First-principles data

1. Ti3VC3 [Cmcm]: MS0 electronic DOS in a window of about ±0.4 eV centered on the Fermi energy 0.418 states/eV per atom
2. YNbIr2Sb2(010) slab [Pmn21], 9.0 Å thick film: TASK IP 2.82 eV
3. La2NiTiO6 [P21/c]: r²SCAN+rVV10 (remark: doubtful) direction-averaged hole mass m_h (harmonic mean) 0.930 mₑ
4. hexagonal perovskite Ba5Nb4O15, Sc_Nb center (3-fold site), 1/4 substitution: LDA total spin magnetic moment of the cell 2 μB, largest on-site spin moment 0.551 μB
5. Sc4AlInN6 [Cmmm]: LDA (remark: doubtful) direction-averaged hole mass m_h (harmonic mean) 0.349 mₑ
6. inverse Heusler Mn2CoGa [F-43m], Re_Mn center (next to 4 Co and 4 Mn), 1/16 substitution: PBEsol (remark: doubtful) electronic DOS in a window of about ±0.4 eV centered on the Fermi energy 0.555 states/eV per atom, spin polarization ratio near the Fermi energy 52.94 %, total spin magnetic moment of the cell 16.13 μB, largest on-site spin moment 2.664 μB
7. Nb3S4 [P63/m], Ag_Nb center, 1/12 substitution: r²SCAN+rVV10 electronic DOS in a window of about ±0.4 eV centered on the Fermi energy 0.371 states/eV per atom
8. HfZrTa2Se8 [Cm], I substituting for Se (site 6 of 8), 1 in 16: HSE06 (remark: doubtful: it includes the strain energy of another functional's geometry) substitution energy 0.32 eV